1. t-phase HfO2 (space group P42/nmc) with 3.12 cation% Sc and 3.12 cation% V, relaxed lattice parameters and positions (zero stress), one Hf30ScVO64 SQS, no configurational averaging: r²SCAN+rVV10 (remark: the cell is held, and may deform if free) effective polar vibrational mode frequency 161 1/cm